Computed values

According to r²SCAN, a Ga atom (bonded to 4 O at 1.82 to 2.05 Å) in amorphous InGaZnO4 (defect-free, quenched sample 2) (remark: such values missed their lab check; a learned potential made the glass) has a quadrupole coupling C_Q of ⁷¹Ga of 28.2 MHz and a field-gradient asymmetry η of 0.23.